DD-PBE0 on HSE06 geometries predicts that C on N's site next to Si on N's site in beta-Si3N4 (space group P63/m) (charge -1, spin 1/2, on the N site with 3 Si at a mean 1.73 Å and the N site with 3 Si at a mean 1.73 Å, about C1 symmetry, nucleus: Si with 3 N at 1.73 to 1.74 Å and 1 Si at 2.19 Å, 3.55 Å from the atom with the most spin) (remark: this charge is never the stable one) has a site spin magnetisation (Voronoi-cell integration) of 0.022 electrons.
hybrid DFT (HSE06) predicts that Ge on Si's site next to interstitial Cu in diamond cubic Si (space group Fd-3m) (charge 0, spin 1/2, about C2v symmetry, nucleus: Si with 4 Si at 2.36 to 2.39 Å and 1 Cu at 2.71 Å, 2.71 Å from the atom with the most spin) (remark: probably depends on the cell's size) has a site spin magnetisation (Voronoi-cell integration) of 0.011 electrons, a PAW-sphere s spin population of the atom of 0.003 electrons, a Np↑ − Np↓ in the atom's PAW sphere of -0.001 electrons and a d contribution to the site's PAW-sphere spin magnetisation of 0.002 electrons.
PBEsol on HSE06 geometries gives Rh on Sn's site in rutile SnO2 (space group P42/mnm) (charge 0, spin 1/2, about D2h symmetry, nucleus: Sn with 6 O at 2.06 to 2.07 Å, 3.18 Å from the atom with the most spin, mean of 2 alike) a site spin magnetisation (Voronoi-cell integration) of -0.001 electrons.
DD-PBE0 on HSE06 geometries gives Si on the Hf site neighboring Ta on the Hf site in monoclinic HfO2 (charge 0, spin 1/2, about C1 symmetry, nucleus: Hf with 7 O at 2.04 to 2.24 Å, 3.46 Å from the atom with the most spin) a site spin magnetisation (Voronoi-cell integration) of 0.010 electrons.
hybrid DFT (HSE06) predicts that O on the C site neighboring Ti on the Si site in 4H-SiC (4H polytype, charge +1, spin 1/2, on the hexagonal site of C and the quasi-cubic site of Si, about Cs symmetry, nucleus: Si with 4 C at 1.83 to 1.91 Å, 3.11 Å from the atom with the most spin, mean of 2 alike) has a site spin magnetisation (Voronoi-cell integration) of 0.007 electrons, a PAW-sphere s spin population of the atom of 0.003 electrons and a Np↑ − Np↓ in the atom's PAW sphere of 0.003 electrons.
DD-PBE0 on HSE06 geometries predicts that P on the Si site neighboring a vacancy on the Zr sublattice in zircon (ZrSiO4) (charge 0, spin 1/2, about C1 symmetry, nucleus: P with 4 O at 1.50 to 1.57 Å, part of the defect, 3.28 Å from the atom with the most spin) (remark: this charge is never the stable one) has a site spin magnetisation (Voronoi-cell integration) of 0.000 electrons.
hybrid DFT (HSE06) predicts that La on the Zr site neighboring W on the Hf site in HfZrO4 (space group Pc) (polar orthorhombic phase, Hf and Zr in alternate (001) planes, charge 0, spin 1/2, about C1 symmetry, nucleus: W with 7 O at 1.85 to 2.28 Å, part of the defect and with the most spin) has a site spin magnetisation (Voronoi-cell integration) of 0.757 electrons, a PAW-sphere s spin population of the atom of 0.042 electrons, a Np↑ − Np↓ in the atom's PAW sphere of 0.003 electrons and a d contribution to the site's PAW-sphere spin magnetisation of 0.738 electrons.
PBEsol on HSE06 geometries predicts that Ir on the Si site in zinc-blende SiGe (an ordered alloy, charge 0, spin 1/2, about C3v symmetry, nucleus: Ir with 4 Ge at 2.38 to 2.39 Å, part of the defect and with the most spin) has a site spin magnetisation (Voronoi-cell integration) of 0.157 electrons.